First-principles data

CaF₂ (calcium fluoride) (#225), Ta atom occupying a Ca lattice site | HSE06 hybrid DFT (remark: this charge state isn't settled) | distance from the Ta atom to its nearest neighbour, F (charge +3) 1.99 Å | displacement of the Ta atom from the lattice site (charge +3) 0.03 Å | distance from the Ta atom to its nearest neighbour, F (charge +2) 2.07 Å | displacement of the Ta atom from the lattice site (charge +2) 0.01 Å | distance from the Ta atom to its nearest neighbour, F (charge +1) 2.20 Å | displacement of the Ta atom from the lattice site (charge +1) 0.00 Å
CuAu-I ordered In₀.₅Ga₀.₅As, Be interstitial, chemically ordered alloy, most stable configuration on the diffusion path | HSE06 hybrid DFT (remark: a rival form or path lies close; not checked against measurements) | lowest principal value of the elastic dipole (positive if it expands the crystal) (charge +2, Fermi level at the valence band top) 1.5 eV | middle principal value of the elastic dipole (positive if it expands the crystal) (charge +2, Fermi level at the valence band top) 5.9 eV | highest principal value of the elastic dipole (positive if it expands the crystal) (charge +2, Fermi level at the valence band top) 5.9 eV
gaseous V(NMe2)2, name: bis(dimethylamido)vanadium | PBE0-D3(BJ)//ωB97X-D3(BJ) (remark: not checked against measurements; a ground state's spin is unsure) | adiabatic electron affinity 0.38 eV | anion vertical detachment energy 0.89 eV
monoclinic HfO2 (P21/c), Ti on Hf's site next to interstitial O, in its lowest form at each charge | HSE06 hybrid DFT (remark: not checked against measurements) | change in formation energy at a hydrostatic volume change of -1.5% (charge 0) -69 meV | change in formation energy at a hydrostatic volume change of +1.5% (charge 0) 54 meV | change in formation energy at -2% biaxial strain in the (001) plane (charge 0) -169 meV | change in formation energy at +2% biaxial strain in the (001) plane (charge 0) 143 meV | change in formation energy at -1% strain under uniaxial stress along [100] (charge 0) -63 meV | change in formation energy at +1% strain under uniaxial stress along [100] (charge 0) 64 meV
aluminum (111) surface, bare before adsorption, with 1.2 × 10¹⁴ O atoms/cm² adsorbed, surface area of 0.83 nm² per cell | r²SCAN+rVV10 | mean Bader charge before the modification (surface Al bonded to 1 O of the added atoms) 0.01 e | mean Bader charge after the modification (surface Al bonded to 1 O of the added atoms) 0.71 e | mean length of the intact back bonds to Al before the modification (surface Al bonded to 1 O of the added atoms) 2.833 Å | mean length of the intact back bonds to Al after the modification (surface Al bonded to 1 O of the added atoms) 2.861 Å
single gas-phase pair of neutral N and Ru atoms, spin-polarized (unrestricted), lowest state found | scalar-relativistic ωB97M-V (remark: unlike r2SCAN's) | net number of unpaired spins (0.15 Å apart) 1
the gas-phase reaction [YI3]2 → 2 YI3 | ωB97M-V//PBE0-D3(BJ) (remark: not checked against measurements) | dissociation enthalpy at 298 K 201.5 kJ/mol | Gibbs energy of reaction at 298 K and 1 bar 148 kJ/mol | Gibbs energy of reaction at 500 K and 1 bar 108 kJ/mol | Gibbs energy of reaction at 700 K and 1 bar 68 kJ/mol
Al7BN8 (Cm), Ta on Al's site, an ordered alloy, on the 4b site with 4 N neighbours at a mean 1.90 Å | r²SCAN with HSE06 band edges (remark: spin-orbit coupling matters here, and is left out; less sure for a partly filled d or f shell; a charge may not be stable; the carriers may be the host's own; the host's gap may be too narrow) | transition level above valence band (-1/-3) 5.02 eV | transition level below conduction band (-1/-3) 0.06 eV